| crystal | symmetry | system | method | result |
|---|---|---|---|---|
| rhombohedral NiCoFe5 | R3m | +4.5% biaxial strain in (10-10), no Poisson relaxation | r2SCAN | magnetic moment 2.28 μB/atom |
| cubic perovskite NbBaO3 | Pm-3m | at 12 GPa | HSE06 | density of states within about 0.2 eV of the Fermi level 0.164 states/eV per atom |
| LiLa2AuO2Te2 | P-4m2 | - | GW (G0W0@HSE06) | calculated band gap 2.51 eV |
| orthorhombic Al2Ag3Y | Cmmm | - | BEEF-vdW | formation energy -0.25 eV/atom |